SiH₃SiH₂SiH₂/PtSi(011), Si-terminated, axes b < a < c
functional: rev-vdW-DF2
d_min(Si_ads-Si_surf): 2.35 angstrom
longest Si-H bond length in the adsorbate: 1.50 angstrom
length of the longest Si-Si bond within the adsorbed species: 2.36 angstrom

atomic Si adsorbed on Si-terminated TaSi2(10-12)
functional: rev-vdW-DF2
d_min(Si_ads-Si_surf): 2.33 angstrom
shortest Si–Ta bond length between adsorbate and surface: 2.86 angstrom

SiClCH₃ adsorbed on the Si-terminated (101̄1) surface of hexagonal MoSi₂
functional: rev-vdW-DF2
d_min(Si_ads-Si_surf): 2.43 angstrom
shortest Si–Mo bond length between adsorbate and surface: 2.51 angstrom
length of the C–H bond in the adsorbed state: 1.10 angstrom
length of the C–Si bond in the adsorbed state: 1.88 angstrom
length of the Si–Cl bond in the adsorbed state: 2.12 angstrom

SiH₂I on (010)-oriented NiSi with a mixed Ni/Si terminating layer (crystal axes chosen so that b < a < c)
functional: rev-vdW-DF2
d_min(Si_ads-Si_surf): 2.33 angstrom
shortest I–Ni bond length between adsorbate and surface: 2.69 angstrom
length of the Si–H bond in the adsorbed state: 1.50 angstrom
length of the Si–I bond in the adsorbed state: 2.55 angstrom

cyclo[CH(SiH₂)CHCHCHCH]/C54-TiSi₂(111), Si-terminated
functional: rev-vdW-DF2
d_min(Si_ads-Si_surf): 2.31 angstrom
shortest Si–Ti bond length between adsorbate and surface: 2.83 angstrom
shortest H–Ti bond length between adsorbate and surface: 1.95 angstrom
longest Si-H bond length in the adsorbate: 1.57 angstrom
length of the Si–C bond in the adsorbed state: 1.93 angstrom
length of the longest C-C bond within the adsorbed species: 1.49 angstrom

SiFCH3 adsorbed on Si-terminated tetragonal WSi2(112)
functional: rev-vdW-DF2
d_min(Si_ads-Si_surf): 2.29 angstrom
shortest Si–W bond length between adsorbate and surface: 2.57 angstrom
length of the C–H bond in the adsorbed state: 1.10 angstrom
length of the C–Si bond in the adsorbed state: 1.87 angstrom
length of the Si–F bond in the adsorbed state: 1.63 angstrom

atomic Si adsorbed on Si-terminated MnP-type RhSi(011) (axes b < a < c)
functional: rev-vdW-DF2
d_min(Si_ads-Si_surf): 2.47 angstrom
shortest Si–Rh bond length between adsorbate and surface: 2.50 angstrom

SiH4 adsorbed on Si-terminated NbSi2(10-12)
functional: rev-vdW-DF2
remark: some starts fell apart, so it may be short-lived
d_min(Si_ads-Si_surf): 2.70 angstrom
shortest Si–Nb bond length between adsorbate and surface: 2.71 angstrom
shortest H–Nb bond length between adsorbate and surface: 1.90 angstrom
longest Si-H bond length in the adsorbate: 1.71 angstrom

SiCl₂ adsorbed on the Si-terminated NiSi₂(111) surface
functional: rev-vdW-DF2
d_min(Si_ads-Si_surf): 2.44 angstrom
longest Cl-Si bond length in the adsorbate: 2.10 angstrom

SiCl on Si/Rh(111) at an Si precoverage of 15.9 atoms/nm², 1.01 nm² cell
functional: rev-vdW-DF2
d_min(Si_ads-Si_surf): 2.34 angstrom
length of the Si–Cl bond in the adsorbed state: 2.07 angstrom

SiCl2 adsorbed on bare CoSi2(111), ending in a Si-Co-Si trilayer, coverage 0.91 per nm², intact
functional: r²SCAN+rVV10
shortest bond from adsorbed Si to substrate Si: 2.39 angstrom
shortest bond from adsorbate Si to surface Co: 2.19 angstrom
largest Si-Cl bond length change upon adsorption: -0.024 angstrom

SiH adsorbed on Si-terminated ZrSi2(021) (axes c < a < b)
functional: rev-vdW-DF2
d_min(Si_ads-Si_surf): 2.25 angstrom
shortest Si–Zr bond length between adsorbate and surface: 2.91 angstrom
length of the Si–H bond in the adsorbed state: 1.49 angstrom

SiH₂SiH₂/TiSi(210) adsorption system (Si-terminated surface, crystal axes chosen so that b < c < a)
functional: rev-vdW-DF2
d_min(Si_ads-Si_surf): 2.34 angstrom
shortest Si–Ti bond length between adsorbate and surface: 2.63 angstrom
shortest H–Ti bond length between adsorbate and surface: 2.00 angstrom
longest Si-H bond length in the adsorbate: 1.58 angstrom
adsorbate Si–Si bond length: 2.46 angstrom

SiI adsorbed on the (010) surface of ScSi with mixed Sc/Si termination (lattice parameters c < a < b)
functional: rev-vdW-DF2
remark: the program warned about an electronic state; some starts fell apart, so it may be short-lived
d_min(Si_ads-Si_surf): 2.32 angstrom
shortest Si–Sc bond length between adsorbate and surface: 2.73 angstrom
shortest I–Sc bond length between adsorbate and surface: 3.06 angstrom
length of the Si–I bond in the adsorbed state: 2.92 angstrom

SiH₃SiH₂SiH₂ adsorbed on the Si-terminated Mo₅Si₃(110) surface
functional: rev-vdW-DF2
remark: a bond is so stretched that an adsorbate may be little more than its pieces; some starts fell apart, so it may be short-lived
d_min(Si_ads-Si_surf): 2.28 angstrom
shortest Si–Mo bond length between adsorbate and surface: 2.52 angstrom
shortest H–Mo bond length between adsorbate and surface: 1.75 angstrom
longest Si-H bond length in the adsorbate: 1.63 angstrom
length of the longest Si-Si bond within the adsorbed species: 2.76 angstrom